RPBE predicts that diffusion of the Al vacancy along the coincidence interface of RuAl(110) with Ti-terminated TiN(111) (matched at 13:21 surface cells, rotated by 11.3°, TiN strained by 1.7% and -1.2%) (remark: the same calculation in r2SCAN missed its lab check; an idealized interface) has an activation energy for migration along [001] of 2.36 eV and an activation energy for migration along [1-10] of 2.36 eV.